Calculated properties

- TiMoN (space group Imma): r²SCAN resistivity at 300 K 49 μΩ cm
- rock-salt zirconium nitride (space group Fm3̄m), uniaxial strain ∥ [001]: -2.4%: r²SCAN resistivity at 300 K 14 μΩ cm [experiment: unstrained ZrN (rock-salt, Fm-3m): resistivity 13.6 μΩ cm (bulk, approximate)]
- SrAlSi (space group Cmcm), in the unit cell of CaAlSi: r²SCAN resistivity at 300 K 28 μΩ cm
- SrZnSn (space group P63/mmc): GGA-PBEsol (remark: doubtful) resistivity at 300 K 68 μΩ cm
- Nb₅CN₄ (space group P6̄m2): r²SCAN resistivity at 300 K 23 μΩ cm
- VW₂MoSi₈ (space group Cmmm): GGA-PBEsol resistivity at 300 K 23 μΩ cm
- Zn₃Al (space group I4/mmm): r²SCAN resistivity at 300 K 5 μΩ cm
- TaTiCN (space group Pmn2₁): GGA-PBEsol resistivity at 300 K 27 μΩ cm
- YPd (space group Cmcm): GGA-PBEsol resistivity at 300 K 15 μΩ cm
- TaNbN (space group P3̄m1): GGA-PBEsol resistivity at 300 K 14 μΩ cm
- Lu₂AuO₂ (space group I4/mmm): r²SCAN resistivity at 300 K 20 μΩ cm
- Ag₂Au (space group Cmcm), in the unit cell of Ag₂In: GGA-PBEsol resistivity at 300 K 5 μΩ cm
- NbRuIrMo (space group Pmmm), in the unit cell of NbRuIrCo: r²SCAN resistivity at 300 K 11 μΩ cm
- Ti₂TaMo₃ (space group P2/m): r²SCAN resistivity at 300 K 24 μΩ cm
- LaPdIn₂Si (space group Imm2): GGA-PBEsol resistivity at 300 K 30 μΩ cm
- SrGaN (space group P4/nmm): GGA-PBEsol resistivity at 300 K 29 μΩ cm